DFT results

Formula  System  Theory  Remark  Result
nitrided SiO2 on Si0.75Ge0.25(110) strained to Si  model's 14 Si atoms bonded to three Si and one O in the Si0.75Ge0.25 in a stack  PBEsol on HSE06 geometries  atoms' shifts narrowly missed their lab check; one small model of the interface; the frozen core made Si's shifts 12% too large in test molecules  mean initial-state Si 2p binding-energy shift (relative to the mean line inside the Si0.75Ge0.25) 0.27 eV; lowest initial-state Si 2p binding-energy shift (relative to the mean line inside the Si0.75Ge0.25) -0.09 eV; highest initial-state Si 2p binding-energy shift (relative to the mean line inside the Si0.75Ge0.25) 0.46 eV
metal-insulator-metal stack (amorphous SiO2, TiN(001) electrodes, O excess of 1.7 atoms/nm²)  model's 42 Si atoms bonded to four O in the amorphous SiO2 in a stack  PBEsol on r²SCAN geometries  atoms' shifts narrowly missed their lab check; one small model of the interface; the shift's zero is unsure by a few tenths of an eV; the frozen core made Si's shifts 12% too large in test molecules  mean initial-state Si 2p binding-energy shift (relative to the mean line 3 to 5.5 Å from the metal in the amorphous SiO2) 0.00 eV; lowest initial-state Si 2p binding-energy shift (relative to the mean line 3 to 5.5 Å from the metal in the amorphous SiO2) -0.69 eV; highest initial-state Si 2p binding-energy shift (relative to the mean line 3 to 5.5 Å from the metal in the amorphous SiO2) 0.52 eV
4H-SiC/SiO2 heterostructure formed on the polar faces  model's 8 Si atoms bonded to three O and one C in the amorphous SiO2 in a stack  PBEsol on HSE06 geometries  atoms' shifts narrowly missed their lab check; one small model of the interface; the frozen core made Si's shifts 12% too large in test molecules; includes this model's interface dipole  mean initial-state Si 2p binding-energy shift (relative to the mean line inside the 4H-SiC) 0.76 eV; lowest initial-state Si 2p binding-energy shift (relative to the mean line inside the 4H-SiC) 0.38 eV; highest initial-state Si 2p binding-energy shift (relative to the mean line inside the 4H-SiC) 1.00 eV
SiO2-on-Si3N4 structure  model's 8 Si atoms bonded to two N and two O in the amorphous Si3N4 in a stack  PBEsol on HSE06 geometries  atoms' shifts narrowly missed their lab check; one small model of the interface; the frozen core made Si's shifts 12% too large in test molecules  mean initial-state Si 2p binding-energy shift (relative to the mean line inside the amorphous Si3N4) 0.28 eV; lowest initial-state Si 2p binding-energy shift (relative to the mean line inside the amorphous Si3N4) -0.05 eV; highest initial-state Si 2p binding-energy shift (relative to the mean line inside the amorphous Si3N4) 0.62 eV
HfO2/SiO2 on (001) Si0.75Ge0.25 coherently strained to silicon  model's 28 Si atoms bonded to three Si and one Ge in the Si0.75Ge0.25 in a stack  PBEsol on HSE06 geometries  atoms' shifts narrowly missed their lab check; one small model of the interface; the alloy is an ordered stand-in; the frozen core made Si's shifts 12% too large in test molecules  mean initial-state Si 2p binding-energy shift (relative to the mean line inside the Si0.75Ge0.25) -0.07 eV; lowest initial-state Si 2p binding-energy shift (relative to the mean line inside the Si0.75Ge0.25) -0.46 eV; highest initial-state Si 2p binding-energy shift (relative to the mean line inside the Si0.75Ge0.25) 0.16 eV
HfSiO4 on (001) silicon  model's 2 Si atoms bonded to three Si and one H in the Si in a stack  PBEsol on HSE06 geometries  atoms' shifts narrowly missed their lab check; one small model of the interface; the frozen core made Si's shifts 12% too large in test molecules  mean initial-state Si 2p binding-energy shift (relative to the mean line inside the Si) -0.27 eV; lowest initial-state Si 2p binding-energy shift (relative to the mean line inside the Si) -0.27 eV; highest initial-state Si 2p binding-energy shift (relative to the mean line inside the Si) -0.27 eV
Al2O3/4H-SiC(0001)  model's 60 Si atoms bonded to four C in the 4H-SiC in a stack  PBEsol on HSE06 geometries  atoms' shifts narrowly missed their lab check; one small model of the interface; the frozen core made Si's shifts 12% too large in test molecules  mean initial-state Si 2p binding-energy shift (relative to the mean line inside the 4H-SiC) -0.03 eV; lowest initial-state Si 2p binding-energy shift (relative to the mean line inside the 4H-SiC) -0.37 eV; highest initial-state Si 2p binding-energy shift (relative to the mean line inside the 4H-SiC) 0.18 eV
Al2O3 on (001) silicon  model's 10 Si atoms bonded to two O and two Si in the Si in a stack  PBEsol on HSE06 geometries  atoms' shifts narrowly missed their lab check; one small model of the interface; the frozen core made Si's shifts 12% too large in test molecules  mean initial-state Si 2p binding-energy shift (relative to the mean line inside the Si) 0.90 eV; lowest initial-state Si 2p binding-energy shift (relative to the mean line inside the Si) 0.40 eV; highest initial-state Si 2p binding-energy shift (relative to the mean line inside the Si) 1.72 eV